Simulation summary

Formula; Space group; System; Theory; Result
LaMoGeN; P4/nmm; -; r²SCAN; mean atomic volume 17.7 Å³/atom
Bi2CsF7; Cmmm, orthorhombic; +1.5% strain along [001], no Poisson relaxation; HSE; theoretical electronic band gap 4.80 eV
HfSnSe2Te2; C2/m; +1% biaxial strain in the (100) plane; HSE06+D3(BJ); "average DOS within approximately ±0.2 eV of the Fermi level 0.280 states/eV per atom; strain energy 1.252 meV atom⁻¹; mean in-plane stress σ∥ (positive = tensile) 0.760 GPa"
AlAs6Ga4Y; P3m1, trigonal; -; r²SCAN; "volumetric mass density 4.784 g/cm3; avg. NN distance rNN 2.488 angstrom; lattice constant a 4.056 angstrom; c 20.57 angstrom; mean distance between the As site and its first-shell neighbors 2.503 angstrom"
K2LiNaS2; P-4m2, tetragonal; -; DD-PBE0; theoretical electronic band gap 4.83 eV
Ag2GeHgS2Se2; Fmm2, orthorhombic; -; MVS; electron band mass 0.15 m_e
ordered GaSb0.75P0.25; P-43m, cubic; -; optB88-vdW; mean atomic volume 27.9 Å³/atom
AgBrF3Na3; Pm-3m, cubic; -; GGA-PBEsol; "isotropic shear modulus μ (Hill approximation) 17.14 GPa; aggregate Young's modulus Y (VRH) 44.76 GPa; elastic constant C11 73.77 GPa; elastic constant C12 20.59 GPa; elastic constant C44 12.69 GPa"